First-principles data

PBEsol predicts that rhombohedral Hf2ZrGeO8 (R3m) has an atomic volume of 10.3 A^3/atom. r2SCAN+rVV10 gives trigonal ordered In0.25Ga0.75Se (P3m1) (-1% isotropic strain within the (0001) plane) an atomic volume of 25.3 A^3/atom. PBE predicts that CaLaTi2O6 (Fm-3m) (at 4.5 GPa) has an atomic volume of 11.8 A^3/atom. PET-MAD-S 1.6 (machine-learned potential) gives SiGe5P8 (Pm) an atomic volume of 22.9 A^3/atom.